First-principles data

O3-based thermal ALD of iridium on Ir(111) from the acetylacetonate precursor Ir(C2H4)2(acac), doses: 10 Pa for 2 s then 100 Pa for 10 s, with 5 s purges, acac: acetylacetonate by a mean-field microkinetic model on r2SCAN+rVV10//rev-vdW-DF2 (worse than guessing on published processes) (remark: this model missed its lab check; the model has no sink for the precursor's carbon, so any that stays limits growth; saturation is unsure, as dense layers rebuild the surface; no growth of Ir, with solid IrO2 favoured; that may be false, as this functional puts deposition too far uphill) => net Ir growth per cycle (100 °C) 0.13 atoms/nm²